DFT results

[r2SCAN+U] orthorhombic ZnV3O7 [Pnma]: computed least direct gap = 1.82 eV
[HSE06] hexagonal NaLiS [P-62m]: computed least direct gap = 4.21 eV
[r2SCAN+U] tetragonal NiGe2O6 [P42/mnm]: computed least direct gap = 0.37 eV
[HSE06] tetragonal BaCa4Te5 [I4/mmm]: computed least direct gap = 2.13 eV, computed band gap with spin-orbit coupling = 1.82 eV